Calculated properties

[GGA-PBEsol] GaN2Y [P-3m1]: volume = 12 Å3/atom
[HSE] AuCu5 [P-62m]: volume = 13 Å3/atom
[MACE-MPA-0 (machine-learned potential)] calcium thioaluminate [I422]: volume = 22 Å3/atom
[HSE] Fe2MnNi [Fm-3m]: volume = 13 Å3/atom
[MACE-MPA-0 (machine-learned potential)] Hf3Zr2C4N [R3m]: volume = 13 Å3/atom
[GGA-PBEsol] Ag2Co2CuRh [C2/m]: volume = 13 Å3/atom
[r²SCAN] O7SSn4 [R3]: volume = 12 Å3/atom
[GGA-PBEsol] CoScSi2Ta [C2/m], +2% biaxial strain in the (010) plane: volume = 15 Å3/atom
[GGA-PBEsol] BiPd6Sr [Cmmm]: volume = 17 Å3/atom
[r²SCAN] AuSbO2 [R-3m], -3% biaxial strain in the (0001) plane: volume = 17 Å3/atom
[WC] lanthanum yttriate [R-3]: volume = 16 Å3/atom
[r²SCAN] Ge2Pb3SSe4 [R3m]: volume = 26 Å3/atom